ZrNb3C4 (R-3m) / GGA-PBEsol / a-axis lattice constant 3.182 Å / unit-cell edge length c 31.20 Å / ρ 7.613 g/cm3 / mean nearest-neighbour (NN) spacing 2.242 Å